DFT results

Calculations on the (001) surface plane of Ta2Al (No. 141) (6.5 Å thick) with v2-sregTM yield a vacuum work function of 4.6 eV.